First-principles data

HSE06 on r2SCAN geometries gives an O atom (bonded to 2 In and 1 Ga; 3.71 Å from the defect) at an O vacancy (charge 0; the missing O was bonded to 2 In and 2 Zn; nearest metals Zn at 1.7 Å, In at 1.9 Å, In at 2.1 Å, Zn at 2.6 Å and Zn at 3.2 Å) in a-InGaZnO₄ (cooling rate 270 K/ps) (remark: such values missed their lab check; a learned potential made the glass) a ¹⁷O QCC (C_Q) of 5.64 MHz.